Task: estimate the r2SCAN result for Cu6Au3Zn (#11).
Answer: Drude plasma energy ħΩ_p 6.84 eV, rms Fermi velocity ⟨v_F²⟩^(1/2) 9.32 ×10⁵ m/s, ρ·λ 10.2 ×10⁻¹⁶ Ω m², lowest Drude plasma frequency 6.43 eV, highest plasma frequency ωp in any direction 7.37 eV and figure of merit ρλ along the optimal transport axis 8.95 ×10⁻¹⁶ Ω m²

Q: What does r2SCAN give for Fe3PtAs4 (Pm)?
A: The Drude plasma energy ħΩ_p is 2.70 eV, the rms Fermi velocity ⟨v_F²⟩^(1/2) is 3.09 ×10⁵ m/s, the ρ·λ is 23.5 ×10⁻¹⁶ Ω m², the lowest Drude plasma frequency is 2.21 eV, the highest plasma frequency ωp in any direction is 2.93 eV and the figure of merit ρλ along the optimal transport axis is 20.0 ×10⁻¹⁶ Ω m².

Q: What does r2SCAN give for BaPt3Au2 (#191)?
A: The Drude plasma energy ħΩ_p is 3.89 eV, the rms Fermi velocity ⟨v_F²⟩^(1/2) is 4.39 ×10⁵ m/s, the ρ·λ is 17.6 ×10⁻¹⁶ Ω m², the lowest Drude plasma frequency is 3.51 eV, the highest plasma frequency ωp in any direction is 4.56 eV and the figure of merit ρλ along the optimal transport axis is 13.8 ×10⁻¹⁶ Ω m².

Task: estimate the r2SCAN+U result for KPu2Br8 (P-1).
Answer: Drude plasma energy ħΩ_p 0.19 eV, rms Fermi velocity ⟨v_F²⟩^(1/2) 0.37 ×10⁵ m/s, ρ·λ 571 ×10⁻¹⁶ Ω m², lowest Drude plasma frequency 0.08 eV, highest plasma frequency ωp in any direction 0.28 eV and figure of merit ρλ along the optimal transport axis 281 ×10⁻¹⁶ Ω m²

Task: estimate the r2SCAN+rVV10 result for ordered YTe0.5Se0.375S0.125 (#166).
Answer: Drude plasma energy ħΩ_p 2.36 eV, rms Fermi velocity ⟨v_F²⟩^(1/2) 4.25 ×10⁵ m/s, ρ·λ 40.7 ×10⁻¹⁶ Ω m², lowest Drude plasma frequency 1.42 eV, highest plasma frequency ωp in any direction 2.70 eV and figure of merit ρλ along the optimal transport axis 32.0 ×10⁻¹⁶ Ω m²

Q: What does r2SCAN give for CrFe6Ge (#123)?
A: The Drude plasma energy ħΩ_p is 4.15 eV, the rms Fermi velocity ⟨v_F²⟩^(1/2) is 2.93 ×10⁵ m/s, the ρ·λ is 10.7 ×10⁻¹⁶ Ω m², the lowest Drude plasma frequency is 3.32 eV, the highest plasma frequency ωp in any direction is 4.50 eV and the figure of merit ρλ along the optimal transport axis is 9.54 ×10⁻¹⁶ Ω m².

Q: What does r2SCAN give for W2PdPt8 (C2/m)?
A: The Drude plasma energy ħΩ_p is 3.59 eV, the rms Fermi velocity ⟨v_F²⟩^(1/2) is 3.02 ×10⁵ m/s, the ρ·λ is 12.7 ×10⁻¹⁶ Ω m², the lowest Drude plasma frequency is 2.77 eV, the highest plasma frequency ωp in any direction is 4.06 eV and the figure of merit ρλ along the optimal transport axis is 10.1 ×10⁻¹⁶ Ω m².

Q: What does r2SCAN give for Ti3SnC (#63)?
A: The Drude plasma energy ħΩ_p is 3.26 eV, the rms Fermi velocity ⟨v_F²⟩^(1/2) is 3.44 ×10⁵ m/s, the ρ·λ is 16.3 ×10⁻¹⁶ Ω m², the lowest Drude plasma frequency is 2.03 eV, the highest plasma frequency ωp in any direction is 4.29 eV and the figure of merit ρλ along the optimal transport axis is 9.73 ×10⁻¹⁶ Ω m².

Q: What does r2SCAN give for La5Ir2Ag2 (#64)?
A: The Drude plasma energy ħΩ_p is 2.34 eV, the rms Fermi velocity ⟨v_F²⟩^(1/2) is 2.35 ×10⁵ m/s, the ρ·λ is 23.6 ×10⁻¹⁶ Ω m², the lowest Drude plasma frequency is 1.96 eV, the highest plasma frequency ωp in any direction is 2.69 eV and the figure of merit ρλ along the optimal transport axis is 19.5 ×10⁻¹⁶ Ω m².

Q: What does r2SCAN+U give for Cu3V4O12 (#204)?
A: The Drude plasma energy ħΩ_p is 1.96 eV, the rms Fermi velocity ⟨v_F²⟩^(1/2) is 2.58 ×10⁵ m/s, the ρ·λ is 35.1 ×10⁻¹⁶ Ω m² and the degree of transport spin polarisation is -100 %.

Q: What does r2SCAN give for YNbB4 (#191)?
A: The Drude plasma energy ħΩ_p is 4.53 eV, the rms Fermi velocity ⟨v_F²⟩^(1/2) is 7.29 ×10⁵ m/s, the ρ·λ is 18.2 ×10⁻¹⁶ Ω m², the lowest Drude plasma frequency is 3.49 eV, the highest plasma frequency ωp in any direction is 4.97 eV and the figure of merit ρλ along the optimal transport axis is 15.1 ×10⁻¹⁶ Ω m².

Q: What does r2SCAN give for BaSr2Pt9 (R-3m)?
A: The Drude plasma energy ħΩ_p is 3.12 eV, the rms Fermi velocity ⟨v_F²⟩^(1/2) is 3.88 ×10⁵ m/s, the ρ·λ is 21.5 ×10⁻¹⁶ Ω m², the lowest Drude plasma frequency is 2.13 eV, the highest plasma frequency ωp in any direction is 3.51 eV and the figure of merit ρλ along the optimal transport axis is 17.5 ×10⁻¹⁶ Ω m².

Q: What does r2SCAN give for La3Pt6Zn2 (#229)?
A: The Drude plasma energy ħΩ_p is 2.76 eV, the rms Fermi velocity ⟨v_F²⟩^(1/2) is 3.57 ×10⁵ m/s and the ρ·λ is 24.8 ×10⁻¹⁶ Ω m².

Task: estimate the r2SCAN result for Mg4IrPtSn2 (#187).
Answer: Drude plasma energy ħΩ_p 4.53 eV, rms Fermi velocity ⟨v_F²⟩^(1/2) 9.77 ×10⁵ m/s, ρ·λ 24.3 ×10⁻¹⁶ Ω m², lowest Drude plasma frequency 1.05 eV, highest plasma frequency ωp in any direction 5.49 eV and figure of merit ρλ along the optimal transport axis 16.7 ×10⁻¹⁶ Ω m²

Task: estimate the r2SCAN result for ZrTiSb (#139).
Answer: Drude plasma energy ħΩ_p 1.98 eV, rms Fermi velocity ⟨v_F²⟩^(1/2) 2.81 ×10⁵ m/s, ρ·λ 40.0 ×10⁻¹⁶ Ω m², lowest Drude plasma frequency 1.53 eV, highest plasma frequency ωp in any direction 2.16 eV and figure of merit ρλ along the optimal transport axis 34.2 ×10⁻¹⁶ Ω m²

Task: estimate the r2SCAN result for Ti2MnIr2CuGa2 (P-4m2).
Answer: Drude plasma energy ħΩ_p 1.43 eV, rms Fermi velocity ⟨v_F²⟩^(1/2) 1.98 ×10⁵ m/s, ρ·λ 50.4 ×10⁻¹⁶ Ω m², lowest Drude plasma frequency 1.30 eV, highest plasma frequency ωp in any direction 1.49 eV and figure of merit ρλ along the optimal transport axis 46.2 ×10⁻¹⁶ Ω m²

Task: estimate the r2SCAN result for Ca3Rh7B2 (#166).
Answer: Drude plasma energy ħΩ_p 3.51 eV, rms Fermi velocity ⟨v_F²⟩^(1/2) 3.47 ×10⁵ m/s, ρ·λ 15.0 ×10⁻¹⁶ Ω m², lowest Drude plasma frequency 3.02 eV, highest plasma frequency ωp in any direction 4.32 eV and figure of merit ρλ along the optimal transport axis 9.69 ×10⁻¹⁶ Ω m²

Q: What does r2SCAN give for Sc6Hf2Zr (#187)?
A: The Drude plasma energy ħΩ_p is 2.53 eV, the rms Fermi velocity ⟨v_F²⟩^(1/2) is 2.51 ×10⁵ m/s, the ρ·λ is 20.2 ×10⁻¹⁶ Ω m², the lowest Drude plasma frequency is 0.70 eV, the highest plasma frequency ωp in any direction is 3.06 eV and the figure of merit ρλ along the optimal transport axis is 13.9 ×10⁻¹⁶ Ω m².

Task: estimate the r2SCAN result for La2Cu3AuGa4 (#115).
Answer: Drude plasma energy ħΩ_p 4.89 eV, rms Fermi velocity ⟨v_F²⟩^(1/2) 5.30 ×10⁵ m/s, ρ·λ 11.9 ×10⁻¹⁶ Ω m², lowest Drude plasma frequency 4.16 eV, highest plasma frequency ωp in any direction 5.22 eV and figure of merit ρλ along the optimal transport axis 10.5 ×10⁻¹⁶ Ω m²

Task: estimate the r2SCAN result for Y4PNSe2 (#10).
Answer: Drude plasma energy ħΩ_p 3.45 eV, rms Fermi velocity ⟨v_F²⟩^(1/2) 5.55 ×10⁵ m/s, ρ·λ 24.1 ×10⁻¹⁶ Ω m², lowest Drude plasma frequency 2.74 eV, highest plasma frequency ωp in any direction 3.93 eV and figure of merit ρλ along the optimal transport axis 19.2 ×10⁻¹⁶ Ω m²

Q: What does r2SCAN give for La2Ga6Sn (P-3m1)?
A: The Drude plasma energy ħΩ_p is 4.62 eV, the rms Fermi velocity ⟨v_F²⟩^(1/2) is 7.08 ×10⁵ m/s, the ρ·λ is 17.6 ×10⁻¹⁶ Ω m², the lowest Drude plasma frequency is 4.26 eV, the highest plasma frequency ωp in any direction is 4.78 eV and the figure of merit ρλ along the optimal transport axis is 16.8 ×10⁻¹⁶ Ω m².

Task: estimate the r2SCAN result for Ti4PdAl (#123).
Answer: Drude plasma energy ħΩ_p 3.94 eV, rms Fermi velocity ⟨v_F²⟩^(1/2) 3.94 ×10⁵ m/s, ρ·λ 13.0 ×10⁻¹⁶ Ω m², lowest Drude plasma frequency 2.63 eV, highest plasma frequency ωp in any direction 4.45 eV and figure of merit ρλ along the optimal transport axis 10.3 ×10⁻¹⁶ Ω m²

Task: estimate the r2SCAN result for Ba6PdAg (#148).
Answer: Drude plasma energy ħΩ_p 1.82 eV, rms Fermi velocity ⟨v_F²⟩^(1/2) 2.83 ×10⁵ m/s, ρ·λ 45.4 ×10⁻¹⁶ Ω m², lowest Drude plasma frequency 1.55 eV, highest plasma frequency ωp in any direction 2.26 eV and figure of merit ρλ along the optimal transport axis 31.0 ×10⁻¹⁶ Ω m²

Task: estimate the r2SCAN+rVV10 result for Ba3Ce2UP6 (#12).
Answer: Drude plasma energy ħΩ_p 0.16 eV, rms Fermi velocity ⟨v_F²⟩^(1/2) 0.14 ×10⁵ m/s, ρ·λ 292 ×10⁻¹⁶ Ω m², lowest Drude plasma frequency 0.04 eV, highest plasma frequency ωp in any direction 0.19 eV and figure of merit ρλ along the optimal transport axis 196 ×10⁻¹⁶ Ω m²